Simulation summary

crystal  case  functional  remark  result
polar o-phase HfO2 (Pca2_1) doped with Al on 6.25% of cation sites, with 1.56% of the O sites vacant for charge compensation and a further 1.56% vacant uncompensated  stress-free, one quasi-random Hf30Al2O62 cell, uniform polarization reversal with oxygen crossing the cation planes, through Pbcm  HSE06 on r2SCAN+rVV10 geometries  not checked against measurements  barrier height for polarization switching 185.5 meV per formula unit
free-standing (100) slab of tetragonal (P42/nmc) HfO2 with 8 cation layers  indexed on a 3.6 × 3.6 × 5.2 Å cell, with 3 HF taken up on each face per 37 Å² cell  one-shot HSE06 on r2SCAN+rVV10 orbitals and geometries  not checked against measurements; it may have no barrier to the lower form; sensitive to the arrangement of H; only metastable; the k-mesh can miss a band edge  E_vac − E_CBM(bulk) averaged over both faces 2.19 eV
second transition state in the aqueous cleavage of the Ge-H bond of GeH(SiH3)F-H (a cluster model of SiGe) by F⁻  3 further explicit waters, etchant at 1 mol/L, associative path; at this point: Ge-F forms, Ge-H breaks and 2 H transfers  B3LYP-D4/C-PCM  -  r(Ge–H_leaving) 1.920 Å; magnitude of the imaginary frequency ν‡ 1123 cm^-1
H/diamond(111) (one H on each outermost C)  band of the skeletal bend at Mo bonded to C, Cl and two O (mixed with the Mo-Cl stretch of Cl bonded to Mo; one mode per cell) at the reacting site after the step C-H* + MoO2Cl2 → C-MoO2Cl* + HCl, 0.9 nm² cell  PBEsol  not checked against measurements; the product may have lower forms; less sure, as it couples to atoms that were held; rough, from few k-points  IR band intensity per simulation cell (sum over both field directions parallel to the surface) 0.3 km/mol
amorphous multicomponent oxide with In, Ga and Zn cations in a mole ratio of 10:1:1  O atom (neighbours Ga at 1.87 Å (which has 4 O), In at 2.09 Å (5 O), In at 2.10 Å (4 O); 2.35 Å from the defect) at an O vacancy (charge 0; the missing O was bonded to 3 In; nearest metals In at 1.7 Å, In at 2.1 Å, In at 2.1 Å, In at 3.1 Å and In at 3.6 Å), 1 eV broadening, energy scale calibrated to ZnO's measured peak  r2SCAN with a full core hole  not checked against measurements; a learned potential made the glass  O K-edge XAS peak cross-section (1st of 3 peaks) 0.98 Mb; O K-edge absorption cross section at the 2nd of 3 peaks 0.96 Mb; photoabsorption cross-section σ at the 3rd of 3 O K-edge peaks 0.53 Mb
bixbyite indium oxide  Ni_In, charge -1, spin 1, on the In site with 6 O at a mean 2.18 Å, about S6 symmetry, nucleus: In with 6 O at 2.17 to 2.19 Å, 5.08 Å from the atom with the most spin, mean of 6 alike  PBEsol on HSE06 geometries  the isotropic part lacks core polarization  ¹¹⁵In isotropic hyperfine constant -18.7 MHz; axial hyperfine parameter b for indium-115 (with A∥ = a + 2b) 0.09 MHz
pristine (010) facet of Pnma NiSi (smallest lattice constant b)  C atom (bonded to H and 2 C, and to Ni of the surface) of intact adsorbed thiophene, coverage 0.89 per nm²  r2SCAN ΔSCF on r2SCAN+rVV10 geometries  not checked against measurements; the thin slab distorts; the surface is metastable, as it has a lower form  core-level C 1s binding-energy shift (relative to C bonded to H and 2 C in gaseous thiophene, after adding the adsorbate-free surface's work function) -1.11 eV; initial-state part of the C 1s shift (relative to C bonded to H and 2 C in gaseous thiophene, after adding the adsorbate-free surface's work function) 1.91 eV; final-state (screening) part of the C 1s shift (relative to C bonded to H and 2 C in gaseous thiophene, after adding the adsorbate-free surface's work function) -3.02 eV
gas-phase reaction SnMe3(vinyl) → SnMe3 + vinyl  -  PBE0-D3(BJ)  -  reactant Sn-C distance to the leaving group 2.136 Å; total WMBO to the leaving ligand 0.85; relaxed force constant of the breaking bond 221 N/m; total Bader charge of the departing ligand in the reactant complex -0.44 e; vertical bond dissociation energy, electronic energy only 346 kJ/mol
single gas-phase pair of neutral Mn and Nb atoms  lowest electronic state found, relative to the separate atoms  scalar-relativistic LDA  not checked against measurements  interaction energy ΔE_int at 0.25 Å 10440.6 eV; interaction energy ΔE_int at 0.3 Å 6874.2 eV; interaction energy ΔE_int at 0.35 Å 4570.9 eV; interaction energy ΔE_int at 0.4 Å 3176.0 eV; interaction energy ΔE_int at 0.45 Å 2277.0 eV; interaction energy ΔE_int at 0.5 Å 1662.4 eV
•N=Si2 center near the Si3N4 interface with polar Al0.25Ga0.75N surfaces  3.3 Å into the amorphous Si3N4 from interface 2, the N face, (000-1), of Al0.25Ga0.75N against Si3N4, total charge 0, reaction: N• + H2 → N-H + H  r2SCAN+rVV10 + transition-state theory with a kT/h prefactor  one path at one site in one model; the released atom ends up bonded, not free; more than one step, with one saddle converged; the reactants have a lower arrangement; not checked against measurements  base-10 logarithm of the zero-point-corrected forward rate in s⁻¹ at 125 °C 9.5; base-10 logarithm of the zero-point-corrected forward rate in s⁻¹ at 400 °C 11.1
an O vacancy near the interface of amorphous HfO2 on amorphous Al2O3  1.9 Å into the amorphous Al2O3 from interface 1, total charge +1, reaction: H in the O vacancy → the vacancy + H on a nearby anion  HSE06  one path at one site in one model; not checked against measurements  forward activation energy 3.33 eV; ETS − EFS 1.11 eV; reaction energy, ΔE 2.23 eV
amorphous InGaZnO4 (a-InGaZnO4)  O atom (bonded to 1 In and 2 Zn; to 1 In and 3 Zn without the defect; 3.69 Å from the defect) at an O vacancy (charge +2; the missing O was bonded to 1 In, 1 Ga and 1 Zn; nearest metals In at 1.7 Å, Zn at 2.1 Å, Zn at 3.0 Å, Ga at 3.1 Å and Ga at 3.4 Å)  r2SCAN  not checked against measurements; a learned potential made the glass; includes a lasting rearrangement of the glass; without the cell's charged background, about 0.2 eV higher per unit of positive charge; with the core hole its sign may differ  initial-state chemical shift of the O 1s binding energy from its mean in the defect-free film -0.75 eV; O 1s binding energy shift in the initial-state approximation, relative to the same atom without the defect -0.29 eV